Simulation summary

HISS gives interstitial hydrogen close to the interface of o-Hf0.5Zr0.5O2(100) with amorphous Al2O3 (1.4 Å into the amorphous Al2O3 from interface 1, bonded to 1 O at charge +1, bonded to 1 Hf + 1 Zr at charge -1) (remark: one site in one model; shallow levels aren't counted; its depth differs with its charge) a q_stable at EF = E_VBM of orthorhombic Hf0.5Zr0.5O2 of 1 e and a stable charge state with the Fermi level at the CBM of orthorhombic Hf0.5Zr0.5O2 of -1 e. hybrid DFT (HSE06) gives interstitial O near the interface of orthorhombic Hf0.5Zr0.5O2(100) on amorphous SiO2 (4.8 Å into the amorphous SiO2 from interface 1, bonded to 2 Si at charge 0, bonded to 2 Si at charge -2) (remark: one site in one model; shallow levels aren't counted; the defect moves or rebonds away from this site; its depth differs with its charge) a q_stable at EF = E_VBM of orthorhombic Hf0.5Zr0.5O2 of 0.00 e and a stable charge state with the Fermi level at the CBM of orthorhombic Hf0.5Zr0.5O2 of -2 e.